Simulation summary

Rb2YbMgAs2 [P-4m2] was studied in r2SCAN+rVV10, where its per-atom electron population of the occupied Rb(4p) states equals 6.0, its occupied Rb 4p band center relative to the valence band maximum equals -13.38 eV, its per-atom electron population of the occupied Yb(5d) states equals 2.0, its per-atom electron population of the occupied Yb(4f) states equals 13.8, its occupied Yb 4f band center relative to the valence band maximum equals -0.06 eV and its per-atom electron population of the occupied As(4s) states equals 1.6.
LaCuPuS4 [P-1] was studied in r2SCAN, where its electron DOS mass mde equals 5.2 m_e, its NC (300 K) equals 3e+20 cm⁻³, its spacing of the two lowest conduction bands in the spin channel of the CBM equals 0.00 eV, its absolute energy difference between the majority- and minority-spin conduction band edges equals 0.30 eV, its effective hole mass equals 6.8 m_e and its hole density-of-states effective mass equals 4.9 m_e.
Within r2SCAN+rVV10 shifted to the HSE06 gap, Fr4BeBi2 [R-3m] is found to have a calculated excess of the optical onset over the energy gap of 0.89 eV, a lowest photon energy with direct absorption coefficient α_dir ≥ 10 μm⁻¹ of 2.09 eV, an optical absorption coefficient for vertical transitions at a wavelength of 589 nm of 11 per μm and a limiting efficiency of a 0.5-micrometre-thick solar cell based on the direct absorption spectrum of 11.1 %.
HfPtCuGa [F-43m] was studied in r2SCAN, where its λ_dip (reflectance) equals 410 nm and its reflectance at the local minimum of the reflection spectrum equals 40 %.
Within r2SCAN+SOC, TlAg2AsS4 [I222] is found to have a hole-band spin splitting of 0.00 meV and a conduction-band spin splitting Δc of 45 meV.
Within r2SCAN, SrAg4Al6 [P-6m2] is found to have a spectral reflectance R(λ) at 450 nm of 64 %, a spectral reflectance R(λ) at 550 nm of 63 %, a spectral reflectance R(λ) at 633 nm of 69 % and a spectral reflectance R(λ) at 650 nm of 69 %.
Cs3Pb2I3Br4 [Immm] was studied in r2SCAN+rVV10, where its electron band mass equals 0.23 m_e.
Within r2SCAN, ordered CaZr0.5Ti0.5SiO5 [P-1] is found to have a ⟨V_Bader⟩(Ca) of 12.1 Å^3, a ⟨V_Bader⟩(Zr) of 9.8 Å^3, a ⟨V_Bader⟩(Ti) of 6.8 Å^3, a ⟨V_Bader⟩(Si) of 2.8 Å^3 and a ⟨V_Bader⟩(O) of 14.7 Å^3.
Pd12Cu3Ga [P4/mmm] was studied in r2SCAN, where its spectral reflectance R(λ) at 450 nm equals 62 %, its spectral reflectance R(λ) at 550 nm equals 66 %, its spectral reflectance R(λ) at 633 nm equals 69 % and its spectral reflectance R(λ) at 650 nm equals 69 %.
DyNiIn2 [Cmcm] was studied in r2SCAN, where its ⟨V_Bader⟩(Dy) equals 18.0 Å^3, its ⟨V_Bader⟩(Ni) equals 17.6 Å^3 and its ⟨V_Bader⟩(In) equals 23.1 Å^3.
Within r2SCAN+rVV10 shifted to the HSE06 gap, Ba3GeS5 [I4/mcm] is found to have a n(E ⊥ c) at 589 nm of 2.34 and a real part of the refractive index for E ∥ c at 589 nm of 2.36.
Within r2SCAN, Sr2PtAuP2 [P-6m2] (remark: metallic, and in good metals electrons carry most of the heat) is found to have a B/G ratio of 1.98, a longitudinal wave speed cL of 4.20 km s⁻¹, a shear wave velocity of 2.31 km s⁻¹, a vm of 2.57 km s⁻¹, a Debye temperature θD of 271 K and a minimum lattice contribution to the thermal conductivity of 0.61 W/m-K.